{"formula": "rhombohedral InAlNSb", "sg": "R3m", "case": "neutral vacant nitrogen site, supercell size: 28 atoms, reference: pure elements", "xc": "DFT (LDA)", "E_form [eV]": 0.22}
{"formula": "WMoN2", "sg": "Cm", "case": "neutral W-on-Mo antisite (site 2 of 2), 24-atom cell, from the pure elements", "xc": "PET-OMat-S (machine-learned potential)", "E_form [eV]": 0.40}
{"formula": "A15 Nb3Pt", "case": "neutral platinum-on-niobium antisite defect, Pt-rich case, periodic cell with 32 atoms", "xc": "PET-OMat-S (machine-learned potential)", "E_form [eV]": -0.77}
{"formula": "TlVC2", "sg": "R3m", "case": "neutral Tl interstitial, 28-atom cell, from the pure elements", "xc": "DFT-PBE", "E_form [eV]": 1.75}
{"formula": "orthorhombic Sc2Pt3Si2", "sg": "Pbam", "case": "neutral vacant platinum site (4-fold site), supercell size: 28 atoms, reference: pure elements", "xc": "PET-OMat-S (machine-learned potential)", "E_form [eV]": 2.67}
{"formula": "WMoSTe3", "sg": "P-3m1", "case": "neutral W vacancy, 36-atom cell, from the pure elements", "xc": "rev-vdW-DF2", "E_form [eV]": 2.56}
{"formula": "rhombohedral ZnSnN2 (zinc tin nitride)", "sg": "R3m", "case": "neutral vacant nitrogen site (next to 3 Sn and 1 Zn), supercell size: 28 atoms, reference: pure elements", "xc": "PET-OMat-S+D3(BJ) (machine-learned potential)", "E_form [eV]": 1.26}
{"formula": "trigonal TiMoS3Se", "sg": "P3m1", "case": "neutral selenium-on-sulfur antisite defect (site 2 of 3), supercell size: 24 atoms, reference: pure elements", "xc": "DFT (r2SCAN)", "remark": "doubtful: it includes the strain energy of another functional's geometry", "E_form [eV]": 0.33}